First-principles data

| Crystal | Space group | Case | Functional | Remark | Formation energy E_f [eV] |
|---|---|---|---|---|---|
| Pb8S5Se3 | Pm, #6 | Pb_S^{×} (site 1 of 5), 32-atom supercell, elemental reference states | r2SCAN+rVV10 | doubtful: it includes the strain energy of another functional's geometry | 3.39 |
| Pd4AuIn3 | P4/mmm, #123 | Au_Pd^{×}, 32-atom supercell, elemental reference states | rMS-RPBEl | doubtful: it includes the strain energy of another functional's geometry | 0.69 |